Pt-In compound Pt₄In in I4/m by mBEEF => average DOS within approximately ±0.2 eV of the Fermi level 1.066 states/eV per atom
Mg₄Pt₂GaGe (magnesium platinum gallium germanide), (11-20) film, ≈11-Å-thick layer with the outermost Mg substituted by Cd, indices in the ordered crystal's lattice basis by HISS (remark: doubtful) => average DOS within approximately ±0.2 eV of the Fermi level 0.299 states/eV per atom
Ag8Sb in I4/mmm, (100) surface, 17.4 Å film by DFT (PBEsol) => average DOS within approximately ±0.2 eV of the Fermi level 0.320 states/eV per atom
Cu₃Ge (copper germanide) in Pm3̄m, (311) facet, 4.4 Å thick film by r2SCAN meta-GGA => average DOS within approximately ±0.2 eV of the Fermi level 0.243 states/eV per atom
(100) LaIr₂GeSi surface in I4mm, 16.5 Å thick film by HISS => average DOS within approximately ±0.2 eV of the Fermi level 0.319 states/eV per atom
V2Sn in I4/mmm, (110) surface, 6.9 Å film by DFT-LDA => average DOS within approximately ±0.2 eV of the Fermi level 1.489 states/eV per atom
Zr-Pt-Zn-In compound ZrPtZnIn in F4̄3m, (110) facet, 9.3 Å thick film by r2SCAN meta-GGA (remark: doubtful) => average DOS within approximately ±0.2 eV of the Fermi level 0.270 states/eV per atom
PtAgCu2 in R-3m, (11-20) surface, 4.1 Å film by BEEF-vdW => average DOS within approximately ±0.2 eV of the Fermi level 0.718 states/eV per atom
PdNi₂InSb (palladium nickel indium antimonide) in P3m1 by DFT (PBEsol) => average DOS within approximately ±0.2 eV of the Fermi level 0.533 states/eV per atom, G_Hill 49.99 GPa, Young's modulus (Voigt–Reuss–Hill average) 134.1 GPa, second-order elastic constant C11 214.4 GPa, second-order elastic constant C12 140.1 GPa, second-order elastic constant C13 81.25 GPa
Mg-Sc-Ni compound MgScNi in P6̄2m, (101̄0) facet, 12.1 Å thick film by DFT (PBEsol) => average DOS within approximately ±0.2 eV of the Fermi level 0.854 states/eV per atom
Mg-Zr-Co compound MgZrCo₂ in Fm3̄m by v2-sregTM => average DOS within approximately ±0.2 eV of the Fermi level 0.328 states/eV per atom, average vF 3.263 10⁵ m/s
Ba-Au-In-Sn compound BaAu₂InSn in P4/nmm, (110) facet, 4.9 Å thick film by r2SCAN+SOC => average DOS within approximately ±0.2 eV of the Fermi level 0.650 states/eV per atom
SrNiSi₂ (strontium nickel silicide) in R3m by mBEEF => average DOS within approximately ±0.2 eV of the Fermi level 0.276 states/eV per atom, average vF 5.245 10⁵ m/s
Ta-Co compound Ta₂Co in I4/mcm by r2SCAN+rVV10 => average DOS within approximately ±0.2 eV of the Fermi level 0.819 states/eV per atom
Sn₂Si₃C₄Ge in Imm2 by HSE06 hybrid DFT => average DOS within approximately ±0.2 eV of the Fermi level 0.184 states/eV per atom
(100) Y₂Sc₂CSb₂ surface in I4/mmm, 8.9 Å thick film by r2SCAN meta-GGA => average DOS within approximately ±0.2 eV of the Fermi level 0.718 states/eV per atom
Mo₃N₂ (molybdenum nitride) in R3̄c by HSE06 hybrid DFT => average DOS within approximately ±0.2 eV of the Fermi level 0.449 states/eV per atom
Ta-Pt compound TaPt, (110) film, ~9 Å slab cut parallel to the {11-22} planes of the hexagonal parent structure by HSE06 hybrid DFT => average DOS within approximately ±0.2 eV of the Fermi level 0.517 states/eV per atom
Sc₂Se (scandium selenide), (100) film, ~7 Å thick, outermost Sc replaced by Ag by rev-vdW-DF2 => average DOS within approximately ±0.2 eV of the Fermi level 0.626 states/eV per atom
NiCu2Zn3 in P4/mmm, (110) surface, 7.6 Å film by DFT (PBEsol) => average DOS within approximately ±0.2 eV of the Fermi level 0.433 states/eV per atom
(110) Hf₂CN surface in P4/nmm, 11.4 Å thick film by r2SCAN+SOC => average DOS within approximately ±0.2 eV of the Fermi level 0.184 states/eV per atom
Mo-Mn-Ga compound MoMn₂Ga in Fm3̄m by optB86b-vdW (remark: doubtful) => average DOS within approximately ±0.2 eV of the Fermi level 1.060 states/eV per atom, average vF 1.984 10⁵ m/s, spin polarization near the Fermi level -5.90 %, largest local magnetic moment (spin contribution) 2.785 μB
Sc2Au2Zn3 in C2/m, (100) surface, 8.8 Å film by mBEEF => average DOS within approximately ±0.2 eV of the Fermi level 0.689 states/eV per atom
WRuNi2 in I4/mmm, (100) surface, 5.4 Å film by DFT (PBEsol) => average DOS within approximately ±0.2 eV of the Fermi level 1.443 states/eV per atom
BaLa2Pt in R-3m, (11-20) surface, 10.6 Å film by optB88-vdW => average DOS within approximately ±0.2 eV of the Fermi level 1.402 states/eV per atom
Ba-Al compound Ba₂Al in C2/m, (010) facet, 9.1 Å thick film by HSE06 hybrid DFT => average DOS within approximately ±0.2 eV of the Fermi level 0.895 states/eV per atom
Sr-Ca-Ir compound SrCa₂Ir in Cmcm by r2SCAN+SOC => average DOS within approximately ±0.2 eV of the Fermi level 0.561 states/eV per atom
Hf-Ti-Ga compound HfTi₃Ga₂ in Pmc2₁, (110) facet, 9.5 Å thick film by DFT (PBEsol) => average DOS within approximately ±0.2 eV of the Fermi level 1.225 states/eV per atom
YbPdBi in F-43m by r2SCAN+SOC => average DOS within approximately ±0.2 eV of the Fermi level 5.516 states/eV per atom, average vF 0.456 10⁵ m/s
V-Ni-Ga compound V₄NiGa in Cmmm, (100) facet, 9.8 Å thick film by DFT (PBEsol) => average DOS within approximately ±0.2 eV of the Fermi level 1.042 states/eV per atom
Ta3W2C5 in Immm, (001) surface, 15.5 Å film by r2SCAN+SOC => average DOS within approximately ±0.2 eV of the Fermi level 0.360 states/eV per atom
Nb-W-Mo compound NbWMo, (110) film, ~8 Å slab cut parallel to {10-10} of the hexagonal parent structure, with Al occupying the outermost W sites by optB88-vdW => average DOS within approximately ±0.2 eV of the Fermi level 0.844 states/eV per atom